Simulation summary

formula & symmetry & method & reflectance (450 nm) [%] & reflectance (550 nm) [%] & reflectance (633 nm) [%] & reflectance (650 nm) [%] \\
\hline
ordered Mg$_{2.5}$Zn$_{0.5}$Au$_{2}$ & No. 123 & DFT-r2SCAN & 87 & 88 & 88 & 88 \\
NiPd & No. 166 & DFT-r2SCAN & 64 & 69 & 71 & 72 \\
Sr$_{2}$Cu$_{7}$Al$_{12}$ & No. 147 & DFT-r2SCAN & 64 & 66 & 65 & 65 \\
TiFePd$_{2}$ & No. 123 & DFT-r2SCAN & 63 & 62 & 59 & 59 \\
TaNb$_{2}$Mn & No. 139 & DFT-r2SCAN & 57 & 58 & 58 & 59 \\
SrMgAgAl2 & Imm2 & DFT-r2SCAN & 58 & 62 & 59 & 57 \\
Ti$_{2}$Co$_{3}$In & No. 123 & DFT-r2SCAN & 52 & 51 & 54 & 53 \\
Ba2HfTaS6 & R-3m & DFT-r2SCAN & 31 & 32 & 28 & 27 \\
ordered ScSb$_{0.75}$As$_{0.25}$ & No. 65 & DFT-r2SCAN & 46 & 41 & 43 & 43 \\
MnPtCuZn & F-43m & DFT-r2SCAN & 56 & 51 & 59 & 59 \\
fcc scandium & - & DFT-r2SCAN & 42 & 42 & 46 & 47 \\
Fe$_{2}$RhIr & No. 123 & DFT-r2SCAN & 64 & 68 & 67 & 66 \\
ordered InSn$_{0.5}$Si$_{0.5}$P$_{2}$ & No. 42 & DFT-r2SCAN & 40 & 37 & 40 & 41 \\
Li$_{2}$Pt & No. 191 & DFT-r2SCAN & 59 & 58 & 52 & 50 \\
Zr2GeSb & R-3m & DFT-r2SCAN & 45 & 48 & 49 & 49 \\
CeCo4B4-type YRh$_{4}$B$_{4}$ & - & DFT-r2SCAN & 53 & 51 & 53 & 54 \\